compound	system	method	remark	result
interstitial Ir in amorphous Si₃N₄	charge +2, Fermi level at mid-gap, mean over cells' lowest sites	HSE06 on r2SCAN geometries	not checked against measurements; a learned potential made the glass; the guest binds to a flaw of the glass in some cells	solution energy relative to a free Ir atom -2.56 eV
P21/m AuAl(010) roughened by a half-monolayer strip of its own atoms between two straight steps	steps about 12.7 Å apart, 160 Å² surface cell, cell with β = 92°	PBEsol+SOC + Boltzmann transport	the same calculation in r2SCAN missed its lab check on pure metals	fraction of drift momentum lost in surface scattering, 1 - p (0 if specular) 0.620; excess resistivity × film thickness per surface, thick-film limit, mean over current directions 12.99 μΩ cm nm; (ρ − ρ_bulk)·t per surface of a thick film (current along [100], ∥ steps) 15.45 μΩ cm nm; added resistivity times thickness per surface of a thick film (current perpendicular to [100], across the steps) 10.49 μΩ cm nm
aqueous conversion of [Cd(NH2OH)2(H2O)5]²⁺ (distorted pentagonal bipyramidal, singlet, ligand bound by 1 O on N and 1 amine N, protonated at O on N and amine N) to [Cd(NH2OH)2(H2O)3]²⁺ (trigonal bipyramidal, singlet, ligand bound by 2 amine N, protonated at O on N ×2)	balanced by liquid water; ligand, in any protonation state: hydroxylamine	PBE0-D3(BJ)/SMD//B3LYP-D4 with no outer waters	not checked against measurements	standard Gibbs free energy change at 25 °C -3.1 kJ mol⁻¹
bare iridium(111)	MoCl5 adsorbed, 1.02 nm² cell	RPBE//r2SCAN+rVV10	not checked against measurements	molecular adsorption energy (negative if bound) -1.26 eV